Relaxed structures from a DFT study of C2H4 adsorbed on a free monolayer of WS2

They can include metastable forms and reference structures, such as a clean host or a free molecule. Learned potentials proposed many of the starting structures, and made any amorphous part.

A slab (C2H4S32W16), relaxed in r2SCAN+rVV10 with the first atom held:
54
Lattice="12.6823 0 0 -6.3411 10.9832 0 0 0 24" pbc="T T F"
S 1.585 0.915 5
S 4.756 0.915 5.001
S 7.926 0.915 5.001
S 11.097 0.913 5.001
S 0 3.661 5
S 3.171 3.661 5.001
S 6.341 3.661 5.002
S 9.511 3.661 5.001
S -1.586 6.407 5.001
S 1.585 6.406 5
S 4.756 6.406 5.001
S 7.926 6.406 5.001
S -3.171 9.152 5.001
S -0.001 9.152 5
S 3.172 9.153 5.001
S 6.34 9.153 5.001
W 0 1.83 6.562
W 3.17 1.83 6.563
W 6.341 1.83 6.564
W 9.512 1.83 6.563
W -1.586 4.576 6.563
W 1.585 4.576 6.563
W 4.756 4.576 6.564
W 7.926 4.576 6.564
W -3.171 7.322 6.563
W 0 7.322 6.563
W 3.17 7.321 6.562
W 6.341 7.322 6.563
W -4.756 10.068 6.562
W -1.586 10.068 6.563
W 1.585 10.067 6.562
W 4.756 10.068 6.567
S 1.584 0.915 8.125
S 4.755 0.915 8.126
S 7.927 0.914 8.126
S 11.098 0.917 8.126
S 0 3.66 8.125
S 3.17 3.66 8.125
S 6.341 3.661 8.126
S 9.512 3.66 8.126
S -1.586 6.407 8.125
S 1.585 6.407 8.125
S 4.755 6.407 8.126
S 7.926 6.407 8.126
S -3.171 9.153 8.125
S 0 9.152 8.125
S 3.168 9.15 8.124
S 6.343 9.152 8.126
H 4.557 8.487 11.007
H 3.226 10.561 11.004
C 4.975 9.432 11.334
C 4.26 10.548 11.332
H 11.019 0.511 11.657
H 6.009 9.419 11.66

A slab (C2H4S32W16), relaxed in r2SCAN+rVV10 with the first atom held:
54
Lattice="12.6823 0 0 -6.3411 10.9832 0 0 0 24" pbc="T T F"
S 1.585 0.915 5
S 4.757 0.915 5
S 7.927 0.915 5.001
S 11.098 0.915 5.001
S 0.002 3.662 5.001
S 3.17 3.662 5
S 6.342 3.661 5.001
S 9.513 3.661 5.001
S -1.585 6.406 5.001
S 1.586 6.405 5.001
S 4.757 6.407 5
S 7.927 6.407 5.001
S -3.17 9.152 5.001
S 0.001 9.153 5
S 3.171 9.153 5
S 6.342 9.152 5.001
W 0.001 1.831 6.562
W 3.171 1.831 6.561
W 6.342 1.83 6.563
W 9.512 1.831 6.563
W -1.584 4.576 6.563
W 1.587 4.576 6.567
W 4.756 4.576 6.562
W 7.927 4.576 6.564
W -3.17 7.322 6.563
W 0 7.323 6.561
W 3.171 7.322 6.561
W 6.342 7.322 6.563
W -4.755 10.068 6.563
W -1.585 10.068 6.562
W 1.586 10.068 6.562
W 4.757 10.068 6.563
S 1.586 0.916 8.125
S 4.756 0.915 8.124
S 7.927 0.915 8.125
S 11.098 0.915 8.125
S 0 3.66 8.126
S 3.173 3.659 8.124
S 6.341 3.661 8.125
S 9.513 3.661 8.126
S -1.583 6.407 8.125
S 1.585 6.41 8.123
S 4.755 6.406 8.125
S 7.927 6.407 8.126
S -3.17 9.153 8.125
S 0.001 9.152 8.125
S 3.171 9.152 8.125
S 6.342 9.153 8.125
H 0.382 5.464 11.022
H 2.823 5.789 11.005
C 1.062 4.681 11.337
C 2.376 4.856 11.328
H 3.057 4.072 11.64
H 0.614 3.747 11.657

A slab (C2H4S32W16), relaxed in r2SCAN+rVV10 with the first atom held:
54
Lattice="12.6823 0 0 -6.3411 10.9832 0 0 0 24" pbc="T T F"
S 1.585 0.915 5
S 4.755 0.915 5
S 7.925 0.916 4.997
S 11.098 0.915 4.998
S -0.001 3.661 5
S 3.17 3.66 5
S 6.341 3.661 4.999
S 9.511 3.662 4.997
S -1.587 6.406 4.997
S 1.586 6.406 4.996
S 4.755 6.406 4.997
S 7.927 6.406 4.997
S -3.171 9.152 5
S -0.001 9.154 4.996
S 3.17 9.153 4.997
S 6.341 9.154 4.997
W -0.001 1.83 6.562
W 3.17 1.83 6.562
W 6.341 1.831 6.561
W 9.511 1.83 6.558
W -1.586 4.576 6.561
W 1.585 4.577 6.561
W 4.756 4.576 6.561
W 7.926 4.577 6.561
W -3.172 7.321 6.561
W 0.001 7.323 6.556
W 3.17 7.322 6.559
W 6.34 7.322 6.557
W -4.756 10.068 6.562
W -1.585 10.068 6.561
W 1.585 10.068 6.559
W 4.756 10.068 6.56
S 1.585 0.915 8.124
S 4.756 0.915 8.124
S 7.927 0.915 8.122
S 11.095 0.915 8.123
S -0.001 3.662 8.124
S 3.17 3.662 8.124
S 6.341 3.662 8.124
S 9.511 3.659 8.122
S -1.582 6.409 8.119
S 1.584 6.408 8.121
S 4.756 6.408 8.122
S 7.923 6.409 8.121
S -3.171 9.151 8.124
S 0 9.152 8.122
S 3.17 9.153 8.121
S 6.34 9.151 8.122
H -1.707 4.952 10.916
H -2.874 7.12 10.912
C -2.701 5.063 11.335
C -3.33 6.23 11.332
H 9.528 4.172 11.755
H 8.359 6.342 11.75

A slab (C2H4S32W16), relaxed in r2SCAN+rVV10 with the first atom held:
54
Lattice="12.6823 0 0 -6.3411 10.9832 0 0 0 24" pbc="T T F"
S 1.585 0.915 5
S 4.755 0.913 4.998
S 7.927 0.914 4.999
S 11.098 0.915 5
S 0 3.66 5
S 3.17 3.661 4.999
S 6.341 3.661 4.998
S 9.512 3.66 4.999
S -1.584 6.406 4.998
S 1.585 6.406 5
S 4.755 6.407 4.999
S 7.926 6.406 4.998
S -3.17 9.153 4.998
S -0.001 9.153 5
S 3.171 9.152 5
S 6.341 9.152 4.999
W 0 1.83 6.563
W 3.171 1.83 6.561
W 6.341 1.83 6.559
W 9.512 1.83 6.562
W -1.585 4.575 6.562
W 1.585 4.576 6.562
W 4.756 4.576 6.561
W 7.927 4.576 6.56
W -3.171 7.321 6.559
W 0 7.322 6.561
W 3.17 7.322 6.562
W 6.341 7.322 6.561
W -4.755 10.067 6.561
W -1.586 10.068 6.564
W 1.585 10.067 6.561
W 4.756 10.067 6.562
S 1.587 0.914 8.125
S 4.758 0.917 8.122
S 7.925 0.915 8.123
S 11.097 0.915 8.125
S 0 3.66 8.125
S 3.171 3.66 8.124
S 6.341 3.66 8.123
S 9.511 3.661 8.123
S -1.586 6.407 8.123
S 1.585 6.407 8.124
S 4.756 6.406 8.123
S 7.927 6.407 8.122
S -3.172 9.149 8.122
S 0 9.152 8.125
S 3.17 9.152 8.124
S 6.342 9.152 8.124
H -1.289 8.815 11.306
C -1.318 9.898 11.331
H -0.362 10.41 11.325
H 3.849 0.664 11.386
H -3.42 10.053 11.367
C -2.464 10.564 11.364
